HISS gives the B interstitial in monoclinic HfO2 (P21/c, No. 14) (total magnetic moment 1 μB for q = +2 and 0 μB for q = +1, metastable configuration at q = +1) (remark: one charge is never the lowest (negative U)) a total mass-weighted distortion ΔQ (+2/+1) of 3.21 amu^½ Å and a max. atomic displacement, +2/+1 of 0.20 angstrom. HSE predicts that substitutional S on the O site in GaInO4Zn (P2/m, No. 10) (with an ordered cation distribution, O site with local environment 2 Ga + 2 Zn, mean neighbour distance 1.99 Å, net spin moment 1 μB when the charge is +3 and 0 μB when it is +2, in a metastable geometry when it is +3) (remark: one charge is never the lowest (negative U); an unsure charge correction) has a total mass-weighted distortion ΔQ (+3/+2) of 4.86 amu^½ Å and a max. atomic displacement, +3/+2 of 0.38 angstrom. r²SCAN gives the Ir interstitial in AsGa (total magnetic moment 2 μB for q = +1 and 1 μB for q = 0, metastable configuration at q = +1) (remark: the spin is unsure) a total mass-weighted distortion ΔQ (+1/0) of 5.17 amu^½ Å and a max. atomic displacement, +1/0 of 0.30 angstrom. DD-r²SCAN gives F on C's site in 4H-SiC (P63mc) (on the quasi-cubic site of C, net spin 0 μB at charge +3 and 1 μB at charge +2, in a metastable form at charge +3) (remark: one charge is never the lowest (negative U)) a total mass-weighted distortion ΔQ (+3/+2) of 2.76 amu^½ Å and a max. atomic displacement, +3/+2 of 0.51 angstrom. r²SCAN predicts that substitutional Pd on the Ga site in GaN (spin state with total moment 2 μB for defect charge +1 and 3 μB for defect charge 0) has a total mass-weighted distortion ΔQ (+1/0) of 1.14 amu^½ Å and a max. atomic displacement, +1/0 of 0.13 angstrom. HSE gives substitutional Sb on the Si site in α-quartz O2Si (P3221, No. 154) (spin state with total moment 0 μB for defect charge +1 and 1 μB for defect charge 0) a total mass-weighted distortion ΔQ (+1/0) of 5.75 amu^½ Å and a max. atomic displacement, +1/0 of 0.71 angstrom. DD-r²SCAN gives the Be–vacancy complex (Be_Al–v_Al) in AlN (spin state with total moment 0 μB for defect charge -2 and 1 μB for defect charge -3) (remark: the spin is unsure; may be a broken-symmetry spin state; the pair isn't bound at some charges) a total mass-weighted distortion ΔQ (-2/-3) of 1.31 amu^½ Å and a max. atomic displacement, -2/-3 of 0.13 angstrom. DD-r²SCAN gives substitutional Ir in Ge (spin state with total moment 0 μB for defect charge +1 and 1 μB for defect charge 0) a total mass-weighted distortion ΔQ (+1/0) of 2.28 amu^½ Å and a max. atomic displacement, +1/0 of 0.08 angstrom. HSE predicts that As on Si's site in β-Si3N4 (P63/m) (net spin 1 μB at charge 0 and 0 μB at charge -1, in a metastable form at charge -1) (remark: one charge is never the lowest (negative U)) has a total mass-weighted distortion ΔQ (0/-1) of 3.50 amu^½ Å and a max. atomic displacement, 0/-1 of 0.66 angstrom. HSE predicts that vacant O site near the boundary between non-crystalline Al2O3 and non-crystalline InGa3Zn2O8 (2.8 Å from interface 2 in a-InGa3Zn2O8, coordinated by 3 Ga and 1 Zn) (remark: one site in one model; one charge is only metastable; the glass itself may hold the carrier; a lower structure may be missing; this method missed its lab check; includes rebonding) has a mass-weighted distortion ΔQ (+2/0) of 30.8 amu^½ Å. HSE predicts that a normal near-interface C-C bond in model 4 of the polar-face SiO2/4H-SiC stack (1.1 Å into the 4H-SiC from interface 1, the Si face, (0001), of 4H-SiC against SiO2, at a site bonded to 1 C + 3 Si) (remark: one site in one model; the defect moves or rebonds away from this site; this method missed its lab check; includes rebonding) has a mass-weighted distortion ΔQ (+2/0) of 3.7 amu^½ Å. HSE gives the Se–O complex (Se_Si–O_i) in Si (spin state with total moment 1 μB for defect charge +1 and 0 μB for defect charge 0) a total mass-weighted distortion ΔQ (+1/0) of 0.48 amu^½ Å and a max. atomic displacement, +1/0 of 0.03 angstrom. HSE predicts that substitutional Mg on the Hf site in ordered Hf0.5Zr0.5O2 (Pc, No. 7) (total magnetic moment 1 μB for q = +1 and 0 μB for q = 0, metastable configuration at q = 0) (remark: the same atoms are lower as another defect) has a total mass-weighted distortion ΔQ (+1/0) of 2.79 amu^½ Å and a max. atomic displacement, +1/0 of 0.19 angstrom. r²SCAN gives substitutional W on the Ga site in GaP (spin state with total moment 1 μB for defect charge 0 and 0 μB for defect charge -1) a total mass-weighted distortion ΔQ (0/-1) of 0.89 amu^½ Å and a max. atomic displacement, 0/-1 of 0.03 angstrom. DD-r²SCAN predicts that Hg on Zr's site in monoclinic ZrO2 (P21/c) (net spin 0 μB at charge +2 and 1 μB at charge +1) has a total mass-weighted distortion ΔQ (+2/+1) of 2.95 amu^½ Å and a max. atomic displacement, +2/+1 of 0.17 angstrom. HSE gives interstitial H near the interface of amorphous SiO2 on amorphous InGaZnO4 (0.6 Å into the amorphous SiO2 from interface 2, bonded to 1 O at charge +1, bonded to 1 In + 1 Zn at charge -1) (remark: one site in one model; one charge is only metastable; includes a wider rearrangement of the stack; its depth differs with its charge; this method missed its lab check; includes rebonding) a mass-weighted distortion ΔQ (+1/-1) of 21.5 amu^½ Å. DD-r²SCAN predicts that substitutional As on the O site in β-Ga2O3 (C2/m, No. 12) (4-fold Ga-coordinated O site, mean distance 2.01 Å, total magnetic moment 1 μB for q = +4 and 0 μB for q = +3) (remark: it has rearranged away from the named sites; one charge is never the lowest (negative U); an unsure charge correction) has a total mass-weighted distortion ΔQ (+4/+3) of 6.74 amu^½ Å and a max. atomic displacement, +4/+3 of 0.70 angstrom. HSE gives substitutional O on the P site in InP (spin state with total moment 0 μB for defect charge +1 and 1 μB for defect charge 0) a total mass-weighted distortion ΔQ (+1/0) of 1.38 amu^½ Å and a max. atomic displacement, +1/0 of 0.05 angstrom. HSE gives the vacancy–F complex (v_Ge–F_i) in zinc-blende Si0.5Ge0.5 (F-43m, No. 216) (alloy with ordered site occupancy, spin-only moment 0 μ_B at charge state +1, 1 μ_B at charge state 0) (remark: the same atoms are lower as another defect; one charge is never the lowest (negative U)) a total mass-weighted distortion ΔQ (+1/0) of 2.52 amu^½ Å and a max. atomic displacement, +1/0 of 0.27 angstrom. HSE predicts that near-interface H interstitial in the m-HfO2(001)/a-SiO2 stack (distance to interface 2 = 3.4 Å, in a-SiO2, CN(O) = 1 at q = +1, CN(Si) = 1 at q = -1) (remark: one site in one model; a metastable level; this method missed its lab check; includes rebonding) has a mass-weighted distortion ΔQ (0/-1) of 10.6 amu^½ Å. DD-r²SCAN predicts that a missing Al atom in alpha-Al2O3 (total magnetic moment 2 μB for q = -1 and 1 μB for q = -2, metastable configuration at q = -1) has a total mass-weighted distortion ΔQ (-1/-2) of 1.61 amu^½ Å and a max. atomic displacement, -1/-2 of 0.19 angstrom. HSE gives a missing O atom near the interface of Al2O3 with 4H-SiC(0001) (2.9 Å inside the a-Al2O3 layer, measured from interface 1 with the Si-face (0001) of 4H-SiC, site bonded to 3 Al atoms) (remark: one site in one model; includes a wider rearrangement of the stack; not converged with the cell's size; a lower structure may be missing; this method missed its lab check; includes rebonding) a mass-weighted distortion ΔQ (+2/0) of 20.3 amu^½ Å. DD-r²SCAN gives a vacancy of O next to interstitial H in bixbyite In2O3 (Ia-3) (net spin 1 μB at charge +2 and 0 μB at charge +1, in a metastable form at charge +1) (remark: one charge is never the lowest (negative U); the pair isn't bound at some charges) a total mass-weighted distortion ΔQ (+2/+1) of 3.03 amu^½ Å and a max. atomic displacement, +2/+1 of 0.17 angstrom. HSE predicts that Mn on La's site in hexagonal La2O3 (P-3m1) (net spin 3 μB at charge +1 and 4 μB at charge 0, in a metastable form at charge 0) (remark: one charge is never the lowest (negative U)) has a total mass-weighted distortion ΔQ (+1/0) of 3.12 amu^½ Å and a max. atomic displacement, +1/0 of 0.27 angstrom. HSE predicts that an O vacancy near the interface of SiO2 on the polar faces of GaN (depth 1.2 Å in a-SiO2 from interface 1 with the Ga face (0001) of GaN, site with 1 Ga and 1 Si neighbours) (remark: one site in one model; this method missed its lab check; includes rebonding) has a mass-weighted distortion ΔQ (+2/0) of 15.0 amu^½ Å.